When V<sub>4</sub>Cd<sub>5</sub>O<sub>12</sub> (#15) is calculated with PBEsol, the magnetization M is 0.3 μ_B/atom. When Nb<sub>3</sub>Cu<sub>5</sub> (#123) is calculated with SevenNet-l3i5 (machine-learned potential) (remark: doubtful: it relaxed to a cell whose proportions differ from the given one's by over 8%; without LO-TO splitting), the highest phonon wavenumber at q = 0 (without LO–TO splitting) is 217 1/cm. We ran PET-OMat-S (machine-learned potential) on Li10Zn4O9 (P42/nmc) (+1% biaxial strain in the (001) plane) and found that its E<sub>strain</sub> is 1.114 meV atom⁻¹ and its direction-averaged in-plane stress σ<sub>ip</sub> (positive for tension) is 1.798 GPa. When Ti4CrMoFe2 (P4/mmm) is calculated with r2SCAN (remark: doubtful: the cells may be in different spin or electronic states, so their differences needn't come from the stated change), the elastic stiffness coefficient c<sub>33</sub> is 301.8 GPa and the elastic stiffness coefficient c<sub>44</sub> is 69.43 GPa. When NbCo<sub>3</sub>Ge<sub>2</sub> (#123) is calculated with GAM (remark: doubtful: it includes the strain energy of another functional's geometry), the enthalpy of formation is -0.2 eV/atom. We ran HSE06 on CaCu<sub>2</sub>As<sub>2</sub> (#129) and found that its DOS within ~0.2 eV of E<sub>F</sub> is 0.223 states/eV per atom. When InBi (#187) (uniaxially strained by +2% along [0001]) is calculated with LDA, the Fermi velocity averaged over the Fermi surface is 9.234 10⁵ m/s. We ran LDA on KAl<sub>6</sub> (#221) and found that its DOS within ~0.2 eV of E<sub>F</sub> is 0.594 states/eV per atom. When Ga<sub>5</sub>N<sub>2</sub>As<sub>2</sub>Sb (#160) is calculated with r2SCAN, the computed bandgap is 0.0 eV. We ran PET-MAD-S 1.6 (machine-learned potential) on Ga<sub>5</sub>N<sub>4</sub>As (#160) and found that its V/N is 13 Å3/atom. We ran r2SCAN on KNaPuCl<sub>6</sub> (#8) (+3% biaxial (001) strain at constant perpendicular cell length) and found that its computed bandgap is 0.9 eV. When MnAu2 (I4/mmm) is calculated with PBEsol, the volumetric mass density is 15.53 g/cm³, the avg. NN distance r<sub>NN</sub> is 2.737 Å, the lattice parameter a is 3.338 Å and the average of the 10 shortest interatomic distances from the Au site is 2.790 Å. When it is measured, the density is 15.33 g/cm³ (body-centred tetragonal, powder, Debye-Scherrer X-ray diffraction) and a = 3.363 Å (body-centred tetragonal, powder, Debye-Scherrer X-ray diffraction). When CaBeNH (#156) is calculated with r2SCAN, the elastic stiffness coefficient c<sub>13</sub> is 49.44 GPa, the elastic stiffness coefficient c<sub>33</sub> is 99.50 GPa, the elastic stiffness coefficient c<sub>44</sub> is 84.16 GPa, the Voigt-Reuss-Hill Poisson ratio ν<sub>VRH</sub> is 0.271, the v<sub>L</sub> (polycrystal) is 7.652 km/s and the polycrystalline transverse sound velocity is 4.287 km/s. When Ga<sub>2</sub>AlP<sub>3</sub> (#8) (Cm-ordered, unlike-pair fraction 39%) is calculated with r2SCAN, the computed direct band gap is 1.946 eV. When LiZrPdGa (#215) is calculated with PBEsol, the V/N is 15 Å3/atom. We ran LDA on NaHf<sub>2</sub>Cl<sub>6</sub> (#162) and found that its enthalpy of formation is -1.8 eV/atom.